Ba₂NbO₆Sc (space group Amm2, orthorhombic), (010) biaxial strain, ε = -3% by DFT (PBEsol) -> maximum first-shell Ba–neighbour separation r_max 2.975 Å, relative change in the (010) interplanar spacing 1.912 %
PdZnO2 (space group R-3m) by r2SCAN meta-GGA -> D(E) averaged from about 0.2 eV below to about 0.2 eV above EF 0.661 states/eV per atom, average electron speed at the Fermi level 3.814 10⁵ m/s
Ba3ScFe2O9 (space group P-3m1) by DFT (PBEsol) -> V/N 12.4 Å3/atom
Ni₃Se₄V (space group P-42m, tetragonal), (001) biaxial strain, ε = +1% by optB88-vdW -> D(E) averaged from about 0.2 eV below to about 0.2 eV above EF 1.061 states/eV per atom
Ge₂HfRu₄Si₂Zr₂ (space group Immm, orthorhombic) by r2SCAN meta-GGA -> V/N 15.9 Å3/atom
Cu₂FeNi₈ (space group C2/m, monoclinic) by r2SCAN-L -> total magnetic moment per atom 0.67 μB/atom
AgCMnSc₂ (space group P4/mmm, tetragonal) by revTPSS -> ΔHf -0.37 eV atom⁻¹
Al₆NiPtTi₄ (space group Imm2, orthorhombic), (001) biaxial strain, ε = +0.5% by r2SCAN+rVV10 -> D(E) averaged from about 0.4 eV below to about 0.4 eV above EF 0.659 states/eV per atom, total energy per atom referenced to zero strain 0.588 meV per atom, mean in-plane normal stress in the tension-positive convention 1.151 GPa
MnFeSn (space group Pnma), -2.4% biaxial strain in the (001) plane by DFT (PBEsol) -> V/N 14.1 Å3/atom
RuCo3GeSi3 (space group R3), -3% biaxial strain in the (0001) plane by AM05 (remark: doubtful: the smearing may have much effect on the result) -> highest spin magnetic moment among all atomic sites 0.001 μB
Mg₄RbSb₃ (space group P4/mmm, tetragonal), [001] axis strained uniaxially by +1% by mTASK -> calculated electronic band gap 2.00 eV
CrMn₈ (space group I4/mmm, tetragonal) by DFT (PBEsol) (remark: without LO-TO splitting) -> highest optical phonon frequency at Γ 296 cm⁻¹